## the gas-phase silylation Pt(CH3)2(CO)2 + Si2H6 → Pt(SiH3)(CH3)(CO)2 + SiH3CH3
ωB97X-D3(BJ) results
length of the reacting Pt–C bond in the first reactant: 2.09 Å
Mayer bond order of the reacting Pt-C bond in the first reactant: 0.88
Hirshfeld partial charge on the Pt atom of the first reactant: 0.27 e
length of the reacting Si–Si bond in the second reactant: 2.33 Å
Mayer bond index of the reacting Si–Si bond of the second reactant: 0.95
q(Si) (Hirshfeld, reacting atom of reactant 2): 0.2 e

## gaseous Pt(CO)3(PMe3), name: tricarbonyl(trimethylphosphine)platinum
ωB97X-D3(BJ) results
distance from the platinum centre to a ligand carbon atom: 1.954 Å
Pt-P internuclear distance: 2.328 Å
angle between two Pt–C bonds: 113 degrees
∠C–Pt–P: 106 degrees

## transition state of the gas-phase ligand exchange Pt(CH2CHCH2)2 + SiH3N(CH3)2 → Pt(CH2CHCH2)(N(CH3)2) + SiH3CH2CHCH2, step 1 of 2 on the singlet surface
ωB97X-D3(BJ) results
distance between the Pt and C atoms whose bond is broken in the reaction: 2.20 Å
Pt–C Mayer BO (bond cleaved in the reaction): 0.95
distance between the Si and N atoms whose bond is broken in the reaction: 1.95 Å
Si–N Mayer BO (bond cleaved in the reaction): 0.64
r(Pt–N) for the bond made in the reaction: 2.13 Å
Mayer bond order (MBO) of the Pt–N bond created during the reaction: 0.43

## intermediate of the gas-phase ligand exchange Pt(CH3)2(cod) + SiH2I2 → Pt(CH3)(cod)I + SiH2ICH3, singlet, whose only reacting bonds are the old Pt-C and the new Pt-I; cod: 1,5-cyclooctadiene
ωB97X-D3(BJ) results
distance between the Pt and C atoms whose bond is broken in the reaction: 2.06 Å
Pt–C Mayer BO (bond cleaved in the reaction): 1.01
distance between the Si and I atoms whose bond is broken in the reaction: 3.06 Å
Si–I Mayer BO (bond cleaved in the reaction): 0.23
r(Pt–I) for the bond made in the reaction: 2.72 Å
Mayer bond order (MBO) of the Pt–I bond created during the reaction: 0.66